Calculated properties

Neutral H in an interstitial position in GeSi5N8 [I-4, tetragonal] (calculated in a cell of 28 atoms) was studied in GFN1-xTB (tight binding), where its calculated occupied-unoccupied gap equals 0.000 eV.

Within revTPSS, SiGe [Iba2] (remark: doubtful: it includes the strain energy of another functional's geometry) is found to have a formation enthalpy of 0.13 eV per atom.

Within DFT-PBE, Cd2P3I [C2/c, monoclinic] is found to have an isotropically averaged refractive index n(λ → ∞) of 3.255.

the Mg4CdO5 (010) surface [Immm, orthorhombic] (slab thickness = 8.6 Å) was studied in DFT (LDA), where its electron affinity (EA) equals 3.01 eV.

Within rSCAN, a (111)-cut slab of Cd (thickness ≈ 13 Å, Sb substituted for the outermost Cd) (remark: doubtful) is found to have a D(E) averaged from about 0.2 eV below to about 0.2 eV above E_F of 0.425 states/eV per atom.

SnGeSeTe [Amm2] was studied in RPBE (remark: doubtful: it includes the strain energy of another functional's geometry), where its formation enthalpy equals -0.16 eV per atom.

A 2D sheet of PbO [Pmn21, orthorhombic] (3-layer-thick film) was studied in DFT (LDA) (remark: doubtful), where its cleavage energy E_cl equals 0.33 J/m².

Within DFT-PBEsol, Na2MgSeS [I212121, orthorhombic] is found to have a bulk modulus K of 26 GPa.

the CaC2-type LuC2 (100) surface (slab thickness = 7.0 Å) was studied in DFT-PBEsol, where its D(E) averaged from about 0.2 eV below to about 0.2 eV above E_F equals 0.264 states/eV per atom.

Within DFT-r2SCAN, the (110) surface of MnAu4 [I4/m] (13.7 Å film) is found to have a magnetic moment of 0.88 μB per atom.

Cr2CoAl [F-43m] was studied in DFT-PBEsol (remark: doubtful: it includes the strain energy of another functional's geometry), where its formation enthalpy equals -0.05 eV per atom.

A 2D sheet of Sn2S3Se [Cm, monoclinic] (2-layer-thick film) was studied in r2SCAN+D3(BJ) (remark: doubtful), where its electron affinity (EA) equals 5.40 eV.